Computed values

According to r2SCAN, In2(CN2)3 [P6322] has a calculated bandgap of 2.51 eV.
According to HSE06, alpha-dinickel orthosilicate has a calculated bandgap of 5.13 eV.
According to r²SCAN+rVV10, the Sr4LaAsSe4(100) surface [P42/m] has a specific surface energy of 0.70 J/m2.
At the r2SCAN level, CsGaS2-mC16 [C2/c] shows a calculated density of 3.50 g/cm3, an energy relative to the most stable decomposition products of 13 meV per atom and a crystal binding energy relative to isolated atoms of 3.59 eV per atom.
At the r²SCAN+rVV10 level, HgCd7Te8 [F-43m] shows an E_form of -0.47 eV per atom.
At the r2SCAN level, BaPtZn [P4/nmm] shows a magnetization M of 0.00 μ_B/atom.
According to r2SCAN, CsSc12Se15 [P-62m] has an E_form of -1.88 eV per atom.
According to r²SCAN+U, Sn8W8O33 [P1] (remark: the crystal is unstable) has an O2 release energy of 3.90 eV per molecule.
According to HSE06, K3Gd3O5NH [C2/m] has a calculated smallest valence-to-conduction band separation at the same k-point of 4.16 eV and a calculated energy gap including spin-orbit interaction of 4.09 eV.
According to a learned potential, on a structure that the potential relaxed and DFT didn't, Rh2InGe [P4/mmm] has a volume of the MLFF-optimized structure without DFT optimization of 14.99 A^3/atom, a MLFF formation energy E_form of the MLFF-optimised structure without DFT re-optimisation of -0.504 eV per atom and a ΔE_MLIP vs. competing phases (MLIP-relaxed, not DFT-relaxed) of 68 meV per atom.
At the r2SCAN level, ScZr2NbN4 [I-4m2] shows a magnetization M of 0.00 μ_B/atom.
According to r2SCAN, the (211) surface of dinickel boride (Ni2B) [I4/mcm] (slab: large) has a ΔE_N* (r2SCAN) of -0.63 eV, a ΔE_O* (r2SCAN) of -0.65 eV and an E_ads(N) − E_ads(O) (r2SCAN) of 0.02 eV.